DFT (r2SCAN) run on carbon (C) in Fd-3m, pair made of a C self-interstitial and a Ge substitutional, charge -2, Cs symmetry, local vibrational mode: the 4th highest of 5 found about its light atoms, mostly of atoms other than the defect's C (remark: the defect has a further local mode, which wasn't calculated) finished: E_kin(atom)/E_kin(mode) for one C at 1.38 Å from the defect C = 0.38, modal KE fraction (nearby C, higher value of 2) = 0.23, fraction of the mode's kinetic energy on a nearby C atom (smaller contribution of 2 such atoms) = 0.10
DFT (r2SCAN) run on cubic yttria in Ia-3, pair made of O-site F and Y-site Al, charge -1, C1 symmetry, local vibrational mode: the highest of 2 (remark: the structure may be metastable in r2SCAN) finished: modal KE fraction (O neighbour, 1.82 Å from defect Al) = 0.22, mode kinetic energy fraction on the defect Al = 0.21, modal KE fraction (O neighbour, 1.83 Å from defect Al) = 0.18, squared amplitude of the normalized mass-weighted eigenvector on an O atom close to the defect = 0.05, modal KE fraction (O neighbour, 1.86 Å from defect Al) = 0.02, angle between ⟨110⟩ and the displacement of the defect Al atom = 10 °
DFT (r2SCAN) run on wurtzite gallium(III) nitride in P63mc, pair made of a N self-interstitial and Ga-site Al, charge +3, C3v symmetry, local vibrational mode: the 5th highest of 6, in a phonon gap finished: 3rd highest kinetic energy distribution (KED) fraction among the 3 gallium atoms 2.68 Å from the defect's aluminum = 0.02
DFT (r2SCAN) run on HZO (HfZrO4) in Pc, pair made of Hf-site W and O-site N, polar orthorhombic phase, Hf and Zr in alternate (001) planes, charge +3, at a 3-fold site of O, C1 symmetry, local vibrational mode: the highest of 2, mainly a stretch of W-N (remark: the structure may be metastable in r2SCAN) finished: mode kinetic energy fraction on the defect N = 0.81, modal KE fraction (O neighbour, 1.46 Å from defect N) = 0.07, kinetic energy fraction of the mode localized on a W neighbor at 1.86 Å from the defect N = 0.03
DFT (r2SCAN) run on cubic BAs in F-43m, C on As's site next to interstitial H, charge -1, C3v symmetry, local vibrational mode: the 5th highest of 7 found about its light atoms, in a phonon gap (remark: further local modes may be missing) finished: kinetic energy fraction of the mode localized on a B neighbor at 1.21 Å from the defect H = 0.69, mode kinetic energy fraction on the defect C = 0.08, mode kinetic energy fraction on the defect H = 0.08
DFT (r2SCAN) run on HfO2 in Pca21, interstitial H next to interstitial H, charge -2, C1 symmetry, local vibrational mode: the 2nd highest of 6 finished: proportion of the vibrational mode's kinetic energy carried by the defect H with the larger separation from its closest Hf = 0.95, modal KE fraction on the defect H with the smaller d_min(H–Hf) = 0.04
DFT (r2SCAN) run on monoclinic zirconium dioxide in P21/c, pair made of Zr-site Si and O-site N, charge -1, at a 4-fold site of O, C1 symmetry, local vibrational mode: the highest of 3, mainly a stretch of O-Si finished: modal KE fraction (O neighbour, 1.65 Å from defect Si) = 0.59, mode kinetic energy fraction on the defect Si = 0.28
DFT (r2SCAN) run on 2H-molybdenum disulphide in P63/mmc, pair made of Mo-site Ti and S-site O, 2H polytype, at the measured lattice, charge 0, Cs symmetry, local vibrational mode: the 2nd highest of 4 (remark: may lie within the host's longitudinal optical band) finished: mode kinetic energy fraction on the defect O = 0.84, kinetic energy fraction of the mode localized on a Ti neighbor at 1.99 Å from the defect O = 0.06, kinetic energy fraction of the mode localized on the larger contributor of the 2 Mo neighbors at 2.04 Å from the defect O = 0.04, fraction of the mode's kinetic energy on a Mo atom 2.04 Å from the defect's O atom (smaller fraction of 2 such atoms) = 0.03, tilt of the defect O atom's oscillation direction away from the c-axis = 82 °
DFT (r2SCAN) run on A-type lanthana, pair made of La-site Y and La-site Al, charge 0, C1 but nearly Cs symmetry, local vibrational mode: the 4th highest of 4 finished: modal KE fraction (O neighbour, 1.81 Å from defect Al) = 0.28, mode kinetic energy fraction on the defect Al = 0.23, kinetic energy distribution (KED) fraction for the more strongly contributing of 2 O atoms located 1.80 Å from the defect Al = 0.22, proportion of the vibrational mode's kinetic energy carried by an O neighbour 1.80 Å away from the Al of the defect (lesser share of 2 such neighbours) = 0.08, modal KE fraction (O neighbour, 1.78 Å from defect Al) = 0.07, tilt of the defect Al atom's oscillation direction away from the c-axis = 31 °
DFT (r2SCAN) run on zinc-blende AlAs in F-43m, O on As's site next to O on As's site, charge +2, C2v symmetry, local vibrational mode: the 8th highest of 10 found about its light atoms, in a phonon gap (remark: further local modes may be missing) finished: squared amplitude of the normalized mass-weighted eigenvector on an As atom close to the defect = 0.02
DFT (r2SCAN) run on 3C-silicon carbide, N at an interstitial site, 3C polytype, charge 0, C2v symmetry, local vibrational mode: the 4th highest of 4, in a phonon gap finished: kinetic energy fraction of the mode localized on the larger contributor of the 2 Si neighbors at 1.69 Å from the defect N = 0.14, fraction of the mode's kinetic energy on a Si atom 1.69 Å from the defect's N atom (smaller fraction of 2 such atoms) = 0.14, mode kinetic energy fraction on the defect N = 0.14, kinetic energy fraction of the mode localized on a C neighbor at 1.39 Å from the defect N = 0.11, modal KE fraction (nearby C, higher value of 2) = 0.08, fraction of the mode's kinetic energy on a nearby C atom (smaller contribution of 2 such atoms) = 0.07
DFT (r2SCAN) run on HfSiO4 in I41/amd, La on Hf's site next to interstitial H, charge 0, C1 symmetry, local vibrational mode: the highest of 4, mainly a stretch of O-H finished: mode kinetic energy fraction on the defect H = 0.94, modal KE fraction (O neighbour, 0.99 Å from defect H) = 0.06, tilt of the defect H atom's oscillation direction away from the c-axis = 86 °